Simulation summary

Compound  Case  Functional  Remark  Mean initial-state Ti 2p core-electron binding energy shift (ΔCEBE) induced by the defect on 2 atoms lying 3.5 Å from its centre [eV]
amorphous HfO<sub>2</sub>/amorphous SiO<sub>2</sub> stack sandwiched between TiN(001) electrodes with 1.7 additional oxygen atoms/nm²  interstitial H (3.2 Å into the electrode from the electrode's outer plane against the amorphous HfO2; nearest its centre are H at 0.0 Å, Ti at 1.8 Å and Ti at 1.8 Å) in a stack  PBEsol on r2SCAN geometries  atoms' shifts narrowly missed their lab check; one small model of the interface; the stack has a lower, rebuilt form  0.04